Y2GaAl4Si in Amm2 / r²SCAN / cell volume per atom: 19 Å^3/atom
Pb4 S1 Se3 in Cmmm, No. 65 / HSE06 / calculated VBM–CBM gap: 0.8 eV